BiNaS<sub>2</sub> in R-3m | PBE (remark: without LO-TO splitting) | highest-frequency Γ mode without LO–TO splitting 247 cm-1
AlGaN<sub>2</sub> in Cm, -3.6% biaxial strain in the (100) plane, other dimensions held | GLLB-SC | directionally averaged hole effective mass (harmonic mean) 0.651 m0